[DFT (LDA)] SnGeS4 [I4_1/a]: volume = 22.5 Å³/atom
[DFT-PBE] iron [Fm-3m], (001) surface, 8.5 Å film (remark: doubtful: it includes the strain energy of another functional's geometry): surface energy = 3.58 J/m2; vs experiment: Fe (phase not stated): mean surface energy 2.1 J/m² (generally measured just below melting point)